Calculated properties

Within PBEsol on r²SCAN geometries, Zn on Zr's site in amorphous Ru50Zr50 (mean over sites) (remark: the same calculation in r2SCAN missed its lab check; a learned potential made the glass; only 1 site gave a value; sites were chosen for an easy hop of the host's atom) is found to have a Q − Q_self for the vacancy hop, with Zr as the self-diffusing atom (barrier difference less binding) of 0.01 eV.
An O atom (bonded to 2 Ga and 1 Zn; 2.47 Å from the defect) at interstitial H (charge -1; as a hydroxyl; nearest metals Ga at 2.5 Å, In at 2.7 Å, Ga at 2.9 Å, In at 2.9 Å and Ga at 3.1 Å) in amorphous In-Ga-Zn-O (In:Ga:Zn = 2:3:1) was studied in LAK on r²SCAN geometries (remark: such values missed their lab check; a learned potential made the glass; metals trap two of the electrons, and in HSE06 such forms are almost never as stable as charge +1), where its oxygen-17 quadrupolar coupling C_Q equals 4.52 MHz.
the aqueous cleavage of the Si-O bond of Si(OH)3-OHf(OH)3 (a cluster model of a silicate of Hf) by H3PO4 (3 further explicit waters, etchant at 1 mol/L, associative path) was studied in PBE0-D3(BJ)/SMD//B3LYP-D4 (remark: this method missed its lab check; in ωB97M-V/SMD it lies below a neighboring minimum, so is no barrier from that side; includes the metal's uptake of water; the metal may hold too few waters; forms with a further bridge, which can be much lower, were left out), where its ΔG‡ for H transfer via TS3 measured from the separated reactants at 25 °C equals -5.3 kJ mol⁻¹.
An ordered monolayer of the thiol C6HF5S (R-SH → RS* + ½ H2, R = pentafluorophenyl) on bare Cu(100) (2.63 molecules per nm², 1 per cell) was studied in BEEF-vdW on rev-vdW-DF2 geometries (remark: not checked against measurements; without the metal adatoms that real thiolates bind), where its reaction energy per molecule relative to the uncoated surface and gas-phase molecules (negative = favorable) equals -1.24 eV.